Calculated properties

When Tl2PdCl4 (P4/mmm, #123) is calculated with HSE06, the calculated least direct gap is 2.70 eV.

We ran anisotropic Eliashberg theory in PBEsol on CaAcSb (I4/mmm) and found that its superconducting temperature by anisotropic Eliashberg theory is 0.0 K.

Measurements on LuCl3 (C2/m) find a density of 3.98 g/cm³. We ran HSE06+D3 on LuCl3 (R-3, #148) and found that its calculated least direct gap is 6.56 eV, its density is 4.18 g/cm³ and its energy above competing phases is -1164 meV/atom.

We ran r2SCAN on ordered SnSe0.5S1.5 (R-3m, #166) and found that its formation energy is -0.47 eV/atom.